DFT results

In the lab, unstrained CoB (Pnma) shows a band gap of 0 eV (a metal, no gap).
Q: What does rev-vdW-DF2 give for CoB [Pnma] (+1.6% biaxial strain in the (001) plane, other dimensions held)?
A: The theoretical band gap is 0.0 eV.

Task: estimate the DFT-r2SCAN result for AgAsO$_3$ [C2/m, monoclinic].
Answer: lowest optical phonon at the zone centre (negative if imaginary) 53.43 cm⁻¹

Q: What does r²SCAN-L give for AuGeAs$_2$ [C2/m, monoclinic] (at p = 10 GPa)?
A: The volume is 18 Å³ per atom.

Q: What does SCAN give for Ba$_2$VSbO$_6$ [Fm$\bar{3}$m, cubic]?
A: The spin polarisation near the Fermi level is 100 % and the largest spin moment on one atom is 1.876 μB.

Q: What does PET-MAD-S 1.6 (machine-learned potential) give for CsNa$_2$BiBr$_6$ [R3, rhombohedral]?
A: The volume is 35 Å³ per atom.

Task: estimate the LAK result for GaAl$_3$N$_3$As [Cm, monoclinic] (at p = 4 GPa).
Answer: density of states within about 0.2 eV of the Fermi level 0.054 states/eV per atom

Task: estimate the DFT-PBEsol result for ordered InGa$_{0.5}$Al$_{0.5}$O$_3$ [P$\bar{6}$m2, hexagonal] ((0001) biaxial strain, ε = +0.8%).
Answer: lowest optical phonon at the zone centre (negative if imaginary) 87.78 cm⁻¹, mean lattice thermal conductivity at 300 K 19.35 W/(m K), lattice thermal conductivity across the c axis at 300 K 20.28 W/(m K), lattice thermal conductivity along the c axis at 300 K 17.50 W/(m K) and mean lattice thermal conductivity at 300 K with a single isotope of each element 19.41 W/(m K)

Q: What does DFT-PBEsol give for AuCuIn$_2$Te$_4$ [I$\bar{4}$, tetragonal]?
A: The volume is 31 Å³ per atom.

Q: What does DFT (LDA) give for Cs3WO3F3 [R3]?
A: The formation energy is -2.8 eV per atom.

Task: estimate the DFT-PBEsol result for BeZnTe$_2$ [P3m1, trigonal] ((0001) biaxial strain, ε = -0.75%).
Answer: energy relative to the unstrained cell 1.120 meV/atom and mean in-plane stress, positive in tension -0.915 GPa

Task: estimate the DFT-r2SCAN result for GaBiO$_4$ [Cmmm, orthorhombic].
Answer: longest distance from Ga to its first shell of neighbours 2.012 Å

Task: estimate the DFT-r2SCAN result for Fe$_2$CoNi$_5$ [P2/m, monoclinic].
Answer: volume 11 Å³ per atom